First-principles data

## Rh(001) on a CaTiO$_3$(100) (orthorhombic perovskite structure) substrate
r²SCAN+rVV10 with HSE06 band edges results
electron Schottky barrier: 0.469 eV

## cubic HoTe(100)/hexagonal AlN(10$\bar{1}$0)
r²SCAN+rVV10 with HSE06 band edges results
remark: this method failed a lab check: a barrier's change between two metals on one substrate; 4f levels left out
electron Schottky barrier: 2.18 eV
hole Schottky barrier: 3.47 eV

## tetragonal Pd$_4$Se(001)/cubic BeS(100)
r²SCAN+rVV10 with HSE06 band edges results
remark: this method failed a lab check: a barrier's change between two metals on one substrate
electron Schottky barrier: 2.42 eV
hole Schottky barrier: 1.66 eV

## BAs(001) with a Ho overlayer
r²SCAN with HSE06 band edges results
remark: this method failed a lab check: a barrier's change between two contacts on one III–V crystal; this method failed a lab check: a barrier's change between two nitrides or other such compounds on Si or Ge; 4f levels left out
electron Schottky barrier: 1.14 eV
hole Schottky barrier: 0.618 eV

## cubic ScAl$_3$(100)/tetragonal GeO$_2$(100)
r²SCAN+rVV10 with HSE06 band edges results
remark: this method failed a lab check: a barrier's change between two metals on one substrate
electron Schottky barrier: -0.239 eV
hole Schottky barrier: 3.99 eV

## P213 CoSi(100) on Fm-3m MgO(100)
r²SCAN+rVV10 with HSE06 band edges results
remark: this method failed a lab check: a barrier's change between two metals on one substrate
electron Schottky barrier: 3.31 eV
hole Schottky barrier: 3.38 eV

## tetragonal CoPt(001)/cubic SrO(100)
r²SCAN+rVV10 with HSE06 band edges results
remark: this method failed a lab check: a barrier's change between two metals on one substrate
electron Schottky barrier: 1.83 eV
hole Schottky barrier: 2.94 eV

## orthorhombic Cu$_2$SnTe$_3$(010)/rhombohedral Ba$_2$BiSbO$_6$(10$\bar{1}$4)
r²SCAN+rVV10 with HSE06 band edges results
remark: this method failed a lab check: a barrier's change between two metals on one substrate
electron Schottky barrier: 0.820 eV
hole Schottky barrier: 1.88 eV